First-principles data

| Compound | Space group | Theory | Result |
|---|---|---|---|
| C14H11IN2S | P-1 | r²SCAN+rVV10 | formation energy relative to the convex hull 249 meV/atom; atomisation energy per atom 5.06 eV atom⁻¹; D_calc 1.90 g/cm³; E_form (SOC) 0.040 eV atom⁻¹ |
| Ca16Mg12Pd | Cm, monoclinic | r2SCAN | 3d-projected local density of states at the Fermi level per eV per calcium atom 0.73; 4d-projected local density of states at the Fermi level per eV per palladium atom 0.092 |